Computed values

DFT-r2SCAN run on Sr2CaSe3 [P-3m1] (remark: without LO-TO splitting) finished: highest optical phonon frequency at Γ = 232 cm^-1
DFT-r2SCAN run on GeSi3 [Cc], +1.5% uniaxial strain along [100] finished: average volume per atom = 19.1 Å³ per atom